DFT results

When trigonal Cs₂Sb₂Al₂O₇(101̄0) in P3̄m1 (film thickness 9.9 Å) is calculated with TASK, the electron affinity is 2.0 eV.

When a neutral C interstitial defect in trigonal NaBa₃Ru₂O₉ in P3̄m1 (30 atoms per supercell) is calculated with r2SCAN+SOC, the density of states within about 0.4 eV of the Fermi level is 0.488 states/eV per atom.